DFT-HSE06 predicts that Al on Hf's site next to Al on Hf's site in HfO2 (Pca21) has a binding energy (positive if they attract) (Al_Hf(-1) + Al_Hf(-1) → Al_Hf–Al_Hf(-2)) of 0.13 eV.